Within DFT (r2SCAN), a sheet of BiSbSeTe2 (P2/m) (1 layer) is found to have a CBM depth below vacuum of 4.37 eV.
The (10-10) surface of Mg2ZnO3 (P-3m1) (10.4 Å film) was studied in DFT-PBE, where its CBM depth below vacuum equals 3.63 eV.
Within DFT (LDA), an atomically thin sheet of ordered As2Se1.5S1.5 (remark: doubtful: it relaxed to a cell whose proportions differ from the given one's by over 8%) is found to have a CBM depth below vacuum of 3.89 eV.
The (11-20) surface of MgCdSTe (R3m) (6.5 Å film) was studied in DFT (LDA), where its CBM depth below vacuum equals 3.76 eV.
ordered Ge0.5Si0.5O2(100) surface (No. 31) (5.6 Å thin film) was studied in DFT-PBE, where its CBM depth below vacuum equals 5.22 eV.
Within PBE+D3, chalcopyrite CuGaSe2(110) surface (8.1 Å thin film) is found to have a CBM depth below vacuum of 4.01 eV. When CuGaSe2 (I-42d) is measured, the electron affinity is 4 eV.
Within HSEsol, an atomically thin sheet of Sb2SeTe2 is found to have a CBM depth below vacuum of 4.28 eV.
Within DFT (LDA), an atomically thin sheet of GaS (No. 166) (1-layer slab) is found to have a CBM depth below vacuum of 3.88 eV.
Al4GeO8(001) surface (No. 12) (7.6 Å thin film) was studied in DFT (r2SCAN), where its CBM depth below vacuum equals 4.68 eV.
A slab model of the (001) surface of AgCl (~11 Å thick) was studied in HSE06@PBE, where its CBM depth below vacuum equals 4.14 eV.
Within HSE06@PBE, CsRbPt3S4(110) surface (No. 42) (5.5 Å thin film) (remark: doubtful: the step to a band edge, which was taken from another method's bands, may not hold here) is found to have a CBM depth below vacuum of 2.98 eV.
Within HSE06@PBE, an atomically thin sheet of ordered GaTe0.5Se0.5 (No. 156) (number of layers: 2) is found to have a CBM depth below vacuum of 3.69 eV.
An atomically thin sheet of ordered Sn0.5Si0.5SSe (No. 6) (1-layer slab) was studied in PBE+D3(BJ) (remark: doubtful), where its CBM depth below vacuum equals 5.47 eV.
wurtzite CdSe(10-10) surface (No. 186) (11.2 Å thin film) was studied in DFT-PBEsol, where its CBM depth below vacuum equals 4.56 eV. When CdSe (hexagonal, P63mc) is measured, the electron affinity is 4.95 eV.
Within DFT-PBE, the (11-20) surface of ilmenite-type MgGeO3 (R-3) (4.9 Å film) is found to have a CBM depth below vacuum of 4.01 eV.
Within hybrid DFT (HSE06), BaSrCuO2Br(11-20) surface (No. 160) (4.1 Å thin film) is found to have a CBM depth below vacuum of 1.28 eV.
A sheet of Al8Te4SeS3 was studied in DFT (LDA) (remark: doubtful), where its CBM depth below vacuum equals 3.84 eV.
A sheet of InSbTe3 (R3m) (1 layer) was studied in optB88-vdW (remark: doubtful), where its CBM depth below vacuum equals 3.80 eV.
Within DFT-PBE, AgAlTe2(11-20) surface (No. 166) (8.2 Å thin film) is found to have a CBM depth below vacuum of 3.40 eV.
Within optB88-vdW, ordered In0.5Al0.5As0.5Sb0.5(11-20) surface (No. 160) (8.6 Å thin film) is found to have a CBM depth below vacuum of 4.10 eV.
Within SCAN, TiO2(10-11) surface (No. 152) (7.8 Å thin film) is found to have a CBM depth below vacuum of 4.45 eV. Experimentally, TiO2 (phase not stated) has an electron affinity of 4.1 eV (from conduction band minimum versus vacuum).
wurtzite BP(10-10) surface (No. 186) (5.5 Å thin film) was studied in HSE06@PBE, where its CBM depth below vacuum equals 4.17 eV.
Within MS2, Al6As3SbP2(010) surface (No. 8) (18.1 Å thin film) is found to have a CBM depth below vacuum of 4.40 eV.
Within PBE+D3(BJ), ordered Sn0.5Si0.5(100) surface (No. 51) (slab thickness 6.3 Å, H-passivated) is found to have a CBM depth below vacuum of 3.39 eV.